Simulation summary

BaIn$_{2}$Sb$_{4}$ [#62] | strained cells' levels (r²SCAN, without spin-orbit coupling) | electron DP constant: 2.4 eV
AuSbSe [#29] | strained cells' levels (r²SCAN, without spin-orbit coupling) | electron DP constant: 1.6 eV
Bi$_{2}$Se$_{2}$S [#166] | strained cells' levels (r²SCAN, without spin-orbit coupling) | electron DP constant: 4.7 eV
MgCd$_{2}$Te$_{3}$ [#9] | strained cells' levels (r²SCAN, without spin-orbit coupling) | electron DP constant: 4.6 eV
defect chalcopyrite CdIn$_{2}$Te$_{4}$ | strained cells' levels (r²SCAN, without spin-orbit coupling) | electron DP constant: 2.7 eV
ordered PbTe$_{0.5}$Se$_{0.5}$ [#166] | strained cells' levels (r²SCAN, without spin-orbit coupling) | electron DP constant: 2.4 eV
CaGa4O7 [C2/c] | strained cells' levels (r²SCAN, without spin-orbit coupling) | electron DP constant: 3.2 eV
Ga$_{2}$SiTe [#122] | strained cells' levels (r²SCAN, without spin-orbit coupling) | electron DP constant: 2.3 eV